DFT results

We ran r²SCAN+rVV10 on a film of Sc(0001) on YF3(010) (remark: this method failed a lab check: a work of adhesion's change between two substrates) and found that its interfacial cleavage energy is 0.960 J/m2, its work of adhesion Wad (at most 2γ_metal) is 0.958 J/m2 and its wetting angle is 111 deg.